Computed values

Formula; Space group; Case; experimental value; Method; Result
Sc5Pt4In; P4/mmm, tetragonal; -; -; PET-OMat-S (machine-learned potential); "elastic stiffness c44 51.16 GPa; ν_VRH 0.333; longitudinal wave speed cL in a polycrystal 4.111 km s⁻¹; isotropic aggregate VS 2.056 km s⁻¹; Debye temperature from elastic constants 257.1 K"
V4Re; I4/m, tetragonal; -; -; PET-OMat-S (machine-learned potential); "elastic stiffness c44 36.90 GPa; ν_VRH 0.387; longitudinal wave speed cL in a polycrystal 5.389 km s⁻¹; isotropic aggregate VS 2.316 km s⁻¹; Debye temperature from elastic constants 326.0 K"
LiCu3ZrTe4; P-43m, cubic; -; -; PBEsol; "elastic stiffness c44 14.04 GPa; median energy of optical transitions 3.678 eV; ν_VRH 0.338; longitudinal wave speed cL in a polycrystal 3.311 km s⁻¹; isotropic aggregate VS 1.640 km s⁻¹; Debye temperature from elastic constants 186.9 K"
Pd; -; -; C44 71.73 GPa (fcc, single crystal, 300 K, adiabatic), Poisson's ratio 0.393 (polycrystal, 291 K, pure, cast), longitudinal speed of sound 4540 m/s (fcc, 293 K), transverse speed of sound 1900 m/s (fcc), Debye temperature 274 K (bulk value); vdW-DF-cx; "elastic stiffness c44 74.94 GPa; ν_VRH 0.382; longitudinal wave speed cL in a polycrystal 4.729 km s⁻¹; isotropic aggregate VS 2.070 km s⁻¹; Debye temperature from elastic constants 284.5 K"
Ni5AuIn9; P31m; -; -; PET-OMat-S (machine-learned potential); "elastic stiffness c44 41.70 GPa; ν_VRH 0.306; longitudinal wave speed cL in a polycrystal 3.951 km s⁻¹; isotropic aggregate VS 2.090 km s⁻¹; Debye temperature from elastic constants 260.8 K"
LiScRhSb; F-43m, cubic; -; -; PBEsol; "elastic stiffness c44 85.86 GPa; ν_VRH 0.278; longitudinal wave speed cL in a polycrystal 5.314 km s⁻¹; isotropic aggregate VS 2.946 km s⁻¹; Debye temperature from elastic constants 387.1 K"
CoPtNi2Ag4; I4mm; -; -; PET-OMat-S (machine-learned potential); "elastic stiffness c44 59.54 GPa; ν_VRH 0.360; longitudinal wave speed cL in a polycrystal 4.022 km s⁻¹; isotropic aggregate VS 1.879 km s⁻¹; Debye temperature from elastic constants 255.9 K"
Hg3STe2; P3m1; -; -; PBEsol; "elastic stiffness c44 11.18 GPa; ν_VRH 0.367; longitudinal wave speed cL in a polycrystal 2.825 km s⁻¹; isotropic aggregate VS 1.295 km s⁻¹; Debye temperature from elastic constants 137.5 K"
BaLuTe2H; P4/mmm, tetragonal; -; -; PET-MAD-S 1.6 (machine-learned potential); "elastic stiffness c44 19.98 GPa; ν_VRH 0.219; longitudinal wave speed cL in a polycrystal 3.547 km s⁻¹; isotropic aggregate VS 2.127 km s⁻¹; Debye temperature from elastic constants 225.7 K"
Sc3Rh2Ag3; P-62m, hexagonal; same cell size and shape as Sc3Co2Ag3; -; SevenNet-l3i5 (machine-learned potential); "elastic stiffness c44 25.51 GPa; ν_VRH 0.393; longitudinal wave speed cL in a polycrystal 4.694 km s⁻¹; isotropic aggregate VS 1.968 km s⁻¹; Debye temperature from elastic constants 254.8 K"
LiYbAu2P2; P-3m1, trigonal; -; -; r2SCAN; "elastic stiffness c44 13.20 GPa; ν_VRH 0.344; longitudinal wave speed cL in a polycrystal 3.101 km s⁻¹; isotropic aggregate VS 1.514 km s⁻¹; Debye temperature from elastic constants 191.3 K"
Sr2PtPd3Ga4; P-4m2, tetragonal; -; -; PET-OMat-S (machine-learned potential); "elastic stiffness c44 28.88 GPa; ν_VRH 0.404; longitudinal wave speed cL in a polycrystal 3.521 km s⁻¹; isotropic aggregate VS 1.413 km s⁻¹; Debye temperature from elastic constants 173.9 K"
TaMo2CN2; P3m1, trigonal; -; -; PET-OMat-S (machine-learned potential); "elastic stiffness c44 166.1 GPa; ν_VRH 0.265; longitudinal wave speed cL in a polycrystal 7.370 km s⁻¹; isotropic aggregate VS 4.169 km s⁻¹; Debye temperature from elastic constants 629.4 K"
Cd4SnSe2Te3; R-3m, rhombohedral; -; -; PET-OMat-S (machine-learned potential); "elastic stiffness c44 22.57 GPa; ν_VRH 0.309; longitudinal wave speed cL in a polycrystal 3.313 km s⁻¹; isotropic aggregate VS 1.742 km s⁻¹; Debye temperature from elastic constants 191.9 K"
RuGaF6; R-3, rhombohedral; -; -; r2SCAN; "elastic stiffness c44 66.21 GPa; largest local spin magnetic moment μ_spin 0.734 Bohr magnetons; ν_VRH 0.181; longitudinal wave speed cL in a polycrystal 4.462 km s⁻¹; isotropic aggregate VS 2.784 km s⁻¹; Debye temperature from elastic constants 400.1 K"
AuNi2IO6; R3, rhombohedral; same cell size and shape as AgNi2IO6; -; PET-OMat-S (machine-learned potential); "elastic stiffness c44 17.90 GPa; ν_VRH 0.378; longitudinal wave speed cL in a polycrystal 4.690 km s⁻¹; isotropic aggregate VS 2.077 km s⁻¹; Debye temperature from elastic constants 305.2 K"